Computed values

- non-crystalline In–Ga–Zn oxide with [In]:[Ga]:[Zn] = 2:1:2, O atom (neighbours Zn at 1.95 Å (which has 4 O), Zn at 2.00 Å (4 O), Zn at 2.03 Å (5 O), In at 2.10 Å (5 O)), pristine structure from quench run 5, 1 eV line broadening, absolute energy scale set by the measured peak of ZnO: r2SCAN with half a core hole (remark: not checked against measurements; a learned potential made the glass) absolute height of the 1st of 2 peaks in the oxygen K-edge absorption spectrum 1.10 Mb, X-ray absorption cross-section σ at the 2nd of 2 O K-edge peaks 0.93 Mb
- inward diffusion of O at the Ru(10-11) surface, 1.5 O atoms/nm², from its most stable site on the surface to that up to 2.15 Å deep: RPBE + harmonic transition-state theory on rescaled rev-vdW-DF2 geometries and vibrations (remark: the same calculation in rev-vdW-DF2 missed its lab check) log₁₀(k/s⁻¹) at 200 °C -21.9, log₁₀(k/s⁻¹) at 300 °C -15.8, log₁₀(k/s⁻¹) at 400 °C -11.5